Within HSE, YCu2Se3 (C2/m, No. 12) is found to have a computed band gap Eg of 0.00 eV.

Sr2PtIrN2 (Pmmm, No. 47) was studied in r²SCAN, where its D(EF) with spin-orbit interaction equals 0.29 per eV per atom.

Within r²SCAN, Ti3Co2Zn3 (P-62m, No. 189) is found to have a mean Bader charge on titanium atoms of 1.30 e, a mean Bader charge on cobalt atoms of -1.29 e and a mean Bader charge on zinc atoms of -0.44 e.

C12H12N2Te2 (P-1, No. 2) was studied in r2SCAN+rVV10, where its effective mass of electrons at an angle of 2° to the crystallographic a axis equals 0.63 m_0, its effective mass of electrons at an angle of 15° to the normal of the ab plane equals 6.3 m_0 and its electron effective mass at 12° from the normal to the ac plane equals 7.3 m_0.